{"compound": "Ni7O8", "space_group": "Fm-3m", "method": "PBE0", "bandgap calculated with the PBE0 hybrid functional [eV]": 3.26}